Simulation summary

[r2SCAN meta-GGA] Ge (100) surface: ionization potential (IP) = 4.75 eV [observed: Ge (Fd-3m): ionisation energy 4.8 eV (300 K, photoelectric threshold)]
[r2SCAN meta-GGA] GdBiO₃ (0001) surface in R-3: ionization potential (IP) = 4.07 eV
[r2SCAN+rVV10] ilmenite-type TlSbO₃ (0001) surface: ionization potential (IP) = 5.55 eV
[r2SCAN meta-GGA] Ba2Nb15O32 in R-3, (0001) surface: ionization potential (IP) = 4.28 eV
[r2SCAN meta-GGA] Li₃Ce₄O₄S₄ (001) surface in I-42m: ionization potential (IP) = 1.98 eV
[r2SCAN meta-GGA] Al₂SbAs (112) surface in P-4m2: ionization potential (IP) = 5.26 eV
[r2SCAN meta-GGA] Cu₂MgIn₂S₅ (101) surface in C222: ionization potential (IP) = 5.25 eV
[r2SCAN meta-GGA] Mg₄Al₆O₁₂S (110) surface in I-43m: ionization potential (IP) = 5.71 eV
[r2SCAN meta-GGA] Ag₂PbP₂O₇ (01-1) surface in P-1: ionization potential (IP) = 6.38 eV
[r2SCAN meta-GGA] Bi₂SnSe₄ (0001) surface in R-3m: ionization potential (IP) = 5.85 eV
[r2SCAN meta-GGA] LaScSe₃ (100) surface in Pnma: ionization potential (IP) = 5.68 eV
[r2SCAN+rVV10] Li₂Pb₂S₃ (01-15) surface in R-3m: ionization potential (IP) = 4.52 eV
[r2SCAN meta-GGA] CaO₃ (100) surface in Aea2: ionization potential (IP) = 4.89 eV
[r2SCAN meta-GGA] ScAl₃N₄ (010) surface in Cm: ionization potential (IP) = 5.01 eV
[r2SCAN+rVV10] SbSiTe₃ (0001) surface in R-3: ionization potential (IP) = 4.95 eV
[r2SCAN+rVV10] LaI₃ (010) surface in Cmcm: ionization potential (IP) = 6.24 eV
[r2SCAN meta-GGA] Ni₂TiO₄ (100) surface in Fd-3m: ionization potential (IP) = 6.55 eV
[r2SCAN meta-GGA] SrAs₂O₆ (10-11) surface in P-31m: ionization potential (IP) = 7.16 eV
[r2SCAN meta-GGA] scheelite-type LuVO₄ (001) surface in I4₁/a: ionization potential (IP) = 7.74 eV
[r2SCAN+U] CaWO₄ (010) surface in P2/c: ionization potential (IP) = 7.68 eV
[r2SCAN+rVV10] wurtzite-derived Zn₂SbN₃ (100) surface: ionization potential (IP) = 5.82 eV
[r2SCAN meta-GGA] Gd₂GeO₅ (100) surface in P2₁/c: ionization potential (IP) = 5.93 eV
[r2SCAN meta-GGA] Ba₃NiTa₂O₉ (01-12) surface in P-3m1: ionization potential (IP) = 5.19 eV
[r2SCAN+rVV10] CaZn4Te5 in P3m1, (11-20) surface: ionization potential (IP) = 5.30 eV